{"compound": "α-cristobalite SiO2(101) with 4.9 Q³ silanols/nm²", "system": "C atom (in C5H7NiO2; bonded to H and 2 C) of the adsorbed product of the step O-H* + Ni(acac)2 → O-Ni(acac)* + Hacac, adsorption density 0.61 nm⁻²", "method": "r2SCAN+rVV10", "remark": "the product may have lower forms", "bond distance R(C–H) [angstrom]": 1.08, "smallest bonded C–C distance [angstrom]": 1.39, "maximum C–C bond length [angstrom]": 1.41, "height z (z = 0 at the top heavy atom of the adsorbate-free surface) [angstrom]": 3.0}